Simulation summary

CaLa2Cu3(110) surface in P4/mmm, tetragonal, 10.0 Å film; r2SCAN meta-GGA; ⟨dNN⟩: 2.899 angstrom; film thickness t from the outermost nuclear positions: 8.025 angstrom; minimum atomic pair distance r_min: 2.858 angstrom
Ni3P(001) surface in Cmcm, orthorhombic, 9.9 Å film; r2SCAN meta-GGA; ⟨dNN⟩: 2.199 angstrom; film thickness t from the outermost nuclear positions: 8.730 angstrom; minimum atomic pair distance r_min: 2.155 angstrom